Calculated properties

According to ωB97M-V/SMD//B3LYP-D4, the first transition state in the aqueous oxidation of the Si-Si bond of Si(OH)2-Si on an edge of a ten-atom cage cut from silicon and capped with H, as on a (100) face (a cluster model of silicon) by H2O2 with F⁻ (3 further explicit waters, etchant at 1 mol/L, its parts already together, multistep oxidation; at this point: Si-F forms) has a Si(central)–Si(leaving) Wiberg index of 0.85, an IAO charge on the central Si atom of 1.19 e, an IAO charge on the leaving Si of -0.07 e and a WBI(Si–F, forming) of 0.18.